LAK predicts that Au2CuSbS4 (I-42m) has a density of states within about 0.2 eV of the Fermi level of 0.218 states/eV per atom.
r²SCAN+rVV10 gives Cu3Au-type PdCu3 ([110] axis strained by +1.5%, remaining dimensions unchanged) (remark: doubtful: the k-mesh, or the interpolation on it, may be too coarse) a density of states within about 0.2 eV of the Fermi level of 0.362 states/eV per atom and a mean Fermi velocity of 7.243 10⁵ m/s.
PBEsol gives Ti3Pb (Cmcm) a density of states within about 0.2 eV of the Fermi level of 1.052 states/eV per atom.
LAK gives Sc2C (P-3m1) (at 16 GPa) a density of states within about 0.2 eV of the Fermi level of 0.539 states/eV per atom and a mean Fermi velocity of 2.240 10⁵ m/s.
PBEsol gives RhCo7 (P-6m2) ((11-20) plane strained biaxially by +1.2%) a density of states within about 0.2 eV of the Fermi level of 0.939 states/eV per atom, a spin polarisation near the Fermi level of -48.45 %, a largest spin moment on one atom of 1.764 μB, an energy relative to the unstrained cell of 4.229 meV/atom and a mean in-plane stress, positive in tension of 5.220 GPa.
LDA predicts that Li2MgCoN2 (R3m) (remark: not the ground state) has a density of states within about 0.2 eV of the Fermi level of 0.447 states/eV per atom, a spin polarisation near the Fermi level of -24.82 % and a largest spin moment on one atom of 1.569 μB.
SG4 predicts that AuGe4P2 (C2/m) has a density of states within about 0.2 eV of the Fermi level of 0.292 states/eV per atom.
r2SCAN predicts that W3Co2Al3 (P-62m) (-1.2% biaxial strain in the (11-20) plane) has a density of states within about 0.2 eV of the Fermi level of 0.601 states/eV per atom, an energy relative to the unstrained cell of 3.562 meV/atom and a mean in-plane stress, positive in tension of -3.087 GPa.
PBEsol gives Hf3GaN2 (Immm) a density of states within about 0.2 eV of the Fermi level of 0.281 states/eV per atom.
v2-sregTM gives CsPtF6 (R-3m) (uniaxially strained by -3% along [1-100]) (remark: doubtful: the cells may differ in a second way, such as a distortion that only some of them made, so their differences needn't come from the stated change) a density of states within about 0.2 eV of the Fermi level of 1.555 states/eV per atom.
OFR2 predicts that HfNbSnS6 (Cm) has a density of states within about 0.2 eV of the Fermi level of 0.290 states/eV per atom.
r²SCAN+SOC gives Nb8Si (I4/mmm) a density of states within about 0.2 eV of the Fermi level of 0.951 states/eV per atom.
PBEsol predicts that Y2Pt6Al (C2/m) ((001) plane strained biaxially by +1.5%) has a density of states within about 0.2 eV of the Fermi level of 0.428 states/eV per atom, an energy relative to the unstrained cell of 6.834 meV/atom and a mean in-plane stress, positive in tension of 4.000 GPa.
HISS gives Mg4Sn3 (Immm) (at 0.5 GPa) a density of states within about 0.2 eV of the Fermi level of 0.300 states/eV per atom.
r2SCAN gives CaLaSe2 (P4/mmm) (+1.5% biaxial strain parallel to (001), zero out-of-plane strain) a density of states within about 0.2 eV of the Fermi level of 0.368 states/eV per atom, a mean Fermi velocity of 6.697 10⁵ m/s, an energy relative to the unstrained cell of 6.293 meV/atom and a mean in-plane stress, positive in tension of 2.317 GPa.
HSE06 predicts that SmMnGe (P4/nmm) has a density of states within about 0.2 eV of the Fermi level of 0.522 states/eV per atom, a spin polarisation near the Fermi level of -13.98 % and a largest spin moment on one atom of 5.904 μB.